First-principles data

monoclinic O8 Sr2 Ti3 in C2/m by HSE06 (on a learned potential's structures, which DFT didn't relax again where its forces were small, with any size correction from that potential's own relaxations, and in HSE06's lattice) (remark: here with no correction for the supercell's size) -> Em (Cu_i, lowest-barrier path, HSE06) 0.898 eV
tetragonal Al2 Ge1 N4 Zn1 in I-42m by HSE06 (on a learned potential's structures, which DFT didn't relax again where its forces were small, with any size correction from that potential's own relaxations, and in HSE06's lattice) -> Em (Cu_i, lowest-barrier path, HSE06) 1.373 eV